DFT results

magnesium chromium oxide (Mg2CrO4) in No. 227, double counting: following, kelvin: 600 / PBEsol+DMFT at 600 K / magnetic-ion share of the DOS at whichever edge of that gap has the smaller share 70 %
Sr2TaVO6 in C2/m, double counting: following, kelvin: 600 / PBEsol+DMFT at 600 K / magnetic-ion share of the DOS at whichever edge of that gap has the smaller share 82 %
potassium silver iron telluride (KAgFeTe2) in No. 119, double counting: following, kelvin: 600 / PBEsol+DMFT at 600 K / magnetic-ion share of the DOS at whichever edge of that gap has the smaller share 0.0 %
cobalt niobium chloride (CoNbCl6) in No. 5, double counting: following, kelvin: 600 / PBEsol+DMFT at 600 K / magnetic-ion share of the DOS at whichever edge of that gap has the smaller share 0.0 %
MnLu2Se4 spinel / PBEsol+DMFT at 600 K / magnetic-ion share of the DOS at whichever edge of that gap has the smaller share 0.0 %
lithium manganese ruthenium bromide (LiMnRuBr6) in No. 10, double counting: following, kelvin: 600 / PBEsol+DMFT at 600 K / magnetic-ion share of the DOS at whichever edge of that gap has the smaller share 76 %
strontium copper oxide (Sr2Cu3O5) in No. 65, double counting: following, kelvin: 600 / PBEsol+DMFT at 600 K / magnetic-ion share of the DOS at whichever edge of that gap has the smaller share 0.0 %
Fe2La2O3S2 in No. 139 / PBEsol+DMFT at 600 K / magnetic-ion share of the DOS at whichever edge of that gap has the smaller share 77 %
yttrium manganese sulfide (Y2MnS4) in No. 36, double counting: following, kelvin: 600 / PBEsol+DMFT at 600 K / magnetic-ion share of the DOS at whichever edge of that gap has the smaller share 3 %
lanthanum cobalt technetium oxide (La2CoTcO6) in No. 14, double counting: following, kelvin: 600 / PBEsol+DMFT at 600 K / magnetic-ion share of the DOS at whichever edge of that gap has the smaller share 59 %
FeNaIO6 in No. 5, double counting: following, kelvin: 600 / PBEsol+DMFT at 600 K / magnetic-ion share of the DOS at whichever edge of that gap has the smaller share 40 %
cesium manganese titanium bromide (Cs2MnTiBr6) in No. 123, double counting: following, kelvin: 600 / PBEsol+DMFT at 600 K / magnetic-ion share of the DOS at whichever edge of that gap has the smaller share 87 %
magnesium iron oxide (Mg2FeO4) in No. 12, double counting: following, kelvin: 600 / PBEsol+DMFT at 600 K / magnetic-ion share of the DOS at whichever edge of that gap has the smaller share 43 %
alpha-cobalt diiodide in No. 164, double counting: following, kelvin: 600 / PBEsol+DMFT at 600 K / magnetic-ion share of the DOS at whichever edge of that gap has the smaller share 53 %
Ba2FeO4 in Cmce, double counting: following, kelvin: 600 / PBEsol+DMFT at 600 K / magnetic-ion share of the DOS at whichever edge of that gap has the smaller share 45 %
manganese selenophosphate in No. 148 / PBEsol+DMFT at 600 K / magnetic-ion share of the DOS at whichever edge of that gap has the smaller share 7 %